We ran r²SCAN on CuLi2F4 [Cmce, orthorhombic] and found that its FM stabilisation energy against the most favourable competing order is -71 meV per magnetic atom. We ran r2SCAN+U on NiCuNaF6 [Pc, monoclinic] and found that its FM stabilisation energy against the most favourable competing order is -176 meV per magnetic atom. We ran r2SCAN+rVV10 on VNi2Sb3 [Cmcm] and found that its FM stabilisation energy against the most favourable competing order is -229 meV per magnetic atom. When ordered W0.5Mo0.5F3 [P4/mmm, tetragonal] is calculated with r2SCAN+U, the FM stabilisation energy against the most favourable competing order is -103 meV per magnetic atom. We ran r2SCAN+U on Mn2F5 [C2/m, monoclinic] and found that its FM stabilisation energy against the most favourable competing order is -8 meV per magnetic atom. When CsCr5Se8 [C2/m] is calculated with r²SCAN (remark: the magnetic order is undecided), the FM stabilisation energy against the most favourable competing order is 3 meV per magnetic atom. We ran r²SCAN on MnCaO4 [I4_1/amd, tetragonal] and found that its FM stabilisation energy against the most favourable competing order is 18 meV per magnetic atom. We ran r²SCAN on Ag2CsF5 [C2/c, monoclinic] and found that its FM stabilisation energy against the most favourable competing order is -50 meV per magnetic atom. When GaMnSb2O6 [P-1, triclinic] is calculated with r2SCAN+rVV10, the FM stabilisation energy against the most favourable competing order is -37 meV per magnetic atom. When ScMnCo4 [F-43m] is calculated with r²SCAN, the FM stabilisation energy against the most favourable competing order is 121 meV per magnetic atom. When Fe4ZnCaLi4O10 [P1, triclinic] is calculated with r²SCAN, the FM stabilisation energy against the most favourable competing order is -237.5 meV per magnetic atom. When FeMnZnF6 [C2/m, monoclinic] is calculated with GGA-PBE, the FM stabilisation energy against the most favourable competing order is -31 meV per magnetic atom. We ran r2SCAN+rVV10 on RbCr2AsTe2 [P-6m2] and found that its FM stabilisation energy against the most favourable competing order is -91 meV per magnetic atom. We ran r²SCAN on AgHF3 [Pnma, orthorhombic] and found that its FM stabilisation energy against the most favourable competing order is -60 meV per magnetic atom. When ReCsCl4 [C2/c, monoclinic] is calculated with r2SCAN+rVV10, the FM stabilisation energy against the most favourable competing order is -112 meV per magnetic atom. We ran r2SCAN+U on NiBa2PoO6 [Fm-3m, cubic] and found that its FM stabilisation energy against the most favourable competing order is -78.4 meV per magnetic atom. We ran r2SCAN+U on V5F12 [P2] and found that its FM stabilisation energy against the most favourable competing order is -25 meV per magnetic atom. We ran r2SCAN+rVV10 on VCrTe2I [Pnma, orthorhombic] and found that its FM stabilisation energy against the most favourable competing order is 11 meV per magnetic atom. When Mn3Ti5N [P4/mmm, tetragonal] is calculated with r²SCAN (remark: the magnetic order is undecided), the FM stabilisation energy against the most favourable competing order is -2 meV per magnetic atom. We ran r²SCAN on AgCuF5 [P-1] and found that its FM stabilisation energy against the most favourable competing order is -116 meV per magnetic atom. When Bi5AgMn2Ca5 [C2, monoclinic] is calculated with r2SCAN+rVV10, the FM stabilisation energy against the most favourable competing order is -65 meV per magnetic atom. We ran r2SCAN+U+rVV10 on monoclinic LiMnO2 [C2/m] and found that its FM stabilisation energy against the most favourable competing order is -59.2 meV per magnetic atom. When ZrScF6 [R-3m, rhombohedral] is calculated with r²SCAN, the FM stabilisation energy against the most favourable competing order is -1.2 meV per magnetic atom. We ran r2SCAN+U on NiKF4 [Cmcm, orthorhombic] and found that its FM stabilisation energy against the most favourable competing order is -43 meV per magnetic atom. We ran r²SCAN on PdGeTeO6 [P312] and found that its FM stabilisation energy against the most favourable competing order is -42 meV per magnetic atom. When CrNaPO4 [C2/c, monoclinic] is calculated with r2SCAN+U+rVV10, the FM stabilisation energy against the most favourable competing order is -8 meV per magnetic atom. We ran r²SCAN on Pd3Fe11Li2N4 [Pmmm, orthorhombic] and found that its FM stabilisation energy against the most favourable competing order is 44 meV per magnetic atom. When CrMn2F6 [P4_2/mnm, tetragonal] is calculated with r2SCAN+U, the FM stabilisation energy against the most favourable competing order is -12.3 meV per magnetic atom. When LiTiVF6 [C2/c] is calculated with r²SCAN, the FM stabilisation energy against the most favourable competing order is -0.7 meV per magnetic atom. When MnNiSbO6 [P4_2nm, tetragonal] is calculated with r²SCAN, the FM stabilisation energy against the most favourable competing order is 4 meV per magnetic atom. When WCrCsCl6 [Cm, monoclinic] is calculated with r2SCAN+U+rVV10, the FM stabilisation energy against the most favourable competing order is -108 meV per magnetic atom. We ran r2SCAN+U on CsFeO2 [Pnma] and found that its FM stabilisation energy against the most favourable competing order is -360 meV per magnetic atom.